Calculated properties

harmonic transition-state theory on optB88-vdW//rev-vdW-DF2 gives c-[C(CHC)CH(O)CHCHCHCH]* + O* → c-[C(CHC)CH(O)CCHCHCH]* + OH* on Ru(101̄5) (remark: the same calculation in rev-vdW-DF2 missed its lab check on barriers) a log10 of the forward rate constant in s⁻¹ (200 °C, per site at unit coverages) of -6.6, a log10 of the forward rate constant in s⁻¹ (300 °C, per site at unit coverages) of -3.3, a log10 of the forward rate constant in s⁻¹ (400 °C, per site at unit coverages) of -0.9 and a log10 of the backward rate constant in s⁻¹ (300 °C, per site at unit coverages) of 4.2.

harmonic transition-state theory on r²SCAN+rVV10//rev-vdW-DF2 predicts that the reaction Mo(N(CH3)2)4* → Mo(CH3NCH2)(N(CH3)2)3* + H* on Mo(111) (remark: the same calculation in rev-vdW-DF2 missed its lab check on barriers) has a log10 of the forward rate constant in s⁻¹ (200 °C) of 11.1, a log10 of the forward rate constant in s⁻¹ (300 °C) of 11.4, a log10 of the forward rate constant in s⁻¹ (400 °C) of 11.5, a log10 of the backward rate constant in s⁻¹ (300 °C, per site at unit coverages) of 0.1 and a log10 of the reaction probability per collision from the gas (300 °C) of 0.0.

harmonic transition-state theory on optB88-vdW//rev-vdW-DF2 predicts that the reaction CpH* → (Cp)* + H* on Rh(111) precovered with 7.9 CO per nm² (slab cell with a surface area of 1.01 nm²) (remark: the same calculation in rev-vdW-DF2 missed its lab check on clean surfaces' barriers) has a log10 of the forward rate constant in s⁻¹ (200 °C) of 10.7, a log10 of the forward rate constant in s⁻¹ (300 °C) of 11.1, a log10 of the forward rate constant in s⁻¹ (400 °C) of 11.4 and a log10 of the backward rate constant in s⁻¹ (300 °C, per site at unit coverages) of 6.4.